{"compound": "Pt2GdLiP2", "space_group": "P-3m1", "method": "r²SCAN", "magnetic moment [μB per atom]": 0.00}